Zirconium incorporated on the aluminum sublattice neighboring titanium incorporated on the aluminum sublattice in w-aluminum nitride (charge +1, spin 1/2, about Cs symmetry, nucleus: Al with 4 N at 1.87 to 1.90 Å, 2.96 Å from the atom with the most spin, mean of 2 alike) was studied in DFT-HSE06, where its ²⁷Al quadrupolar coupling constant equals 3.74 MHz, its EFG asymmetry parameter η equals 0.74 and its atomic spin population (Voronoi partitioning) equals 0.002 electrons.

Zirconium incorporated on the aluminum sublattice neighboring carbon incorporated on the aluminum sublattice in alpha-alumina (charge -1, spin 1/2, about C1 symmetry, nucleus: Al with 6 O at 1.81 to 2.04 Å, 3.13 Å from the atom with the most spin) was studied in DFT-HSE06 (remark: this charge is never the stable one), where its ²⁷Al quadrupolar coupling constant equals 3.82 MHz, its EFG asymmetry parameter η equals 0.65, its atomic spin population (Voronoi partitioning) equals 0.007 electrons, its s-projected spin magnetization within the atom's PAW sphere equals 0.002 electrons, its local p-channel spin population (PAW-sphere projection) equals 0.003 electrons and its d-projected spin magnetization within the atom's PAW sphere equals 0.001 electrons.

Al on Hf's site next to Al on Hf's site in HfZrO4 (Pc) (polar orthorhombic phase, Hf and Zr in alternate (001) planes, charge -1, spin 1/2, about C1 symmetry, nucleus: Al with 5 O at 1.86 to 2.21 Å, part of the defect, 2.75 Å from the atom with the most spin) was studied in PBEsol on HSE06 geometries (remark: this charge is never the stable one), where its ²⁷Al quadrupolar coupling constant equals 6.57 MHz and its atomic spin population (Voronoi partitioning) equals -0.001 electrons.

Lutetium incorporated on the hafnium sublattice neighboring aluminum incorporated on the hafnium sublattice in monoclinic hafnium oxide (P2₁/c, no. 14) (charge -1, spin 1/2, about C1 symmetry, nucleus: Al with 6 O at 1.85 to 2.16 Å, part of the defect, 1.89 Å from the atom with the most spin) was studied in PBEsol on HSE06 geometries (remark: this charge is never the stable one), where its ²⁷Al quadrupolar coupling constant equals -3.50 MHz and its atomic spin population (Voronoi partitioning) equals -0.004 electrons.